Simulation summary

Formula; Symmetry; Case; Theory; Near-Fermi-level density of states (DOS, window half-width ≈ 0.4 eV) [states/eV per atom]
CaY2Cu; P4/mmm; Au substituting for Cu, 1 in 8; DFT-PBEsol; 1.254